Calculated properties

reaction Rh(MeCp)(chd)* → Rh(MeCp)* + chd* on Rh(100), chd: 1,3-cyclohexadiene
functional: optB88-vdW//rev-vdW-DF2
remark: this method puts whole depositions too far uphill; an adsorbed state has a lower form, perhaps behind a barrier; a ligand is bound by another atom than usual; an adsorbate's ring lies on the surface, and has nearly left its metal
reaction energy (each species adsorbed separately): -2.82 eV